Calculated properties

bare amorphous InGaZnO4, surface Zn atom (bonded to 3 O, and to F of the adsorbate; 1.6 Å below the adsorbate-free surface's top heavy atom) beside intact adsorbed BF3, coverage 0.86 per nm²; r2SCAN ΔSCF on r2SCAN+rVV10 geometries (remark: its lab check passed, but had no case like this; one small patch, and a learned potential made the glass; its calibration, in a metal, may not carry over); binding energy Eb of the zinc 2p3/2 level with respect to the vacuum level of the surface without adsorbates (calibrated to one measured line) 1027.67 eV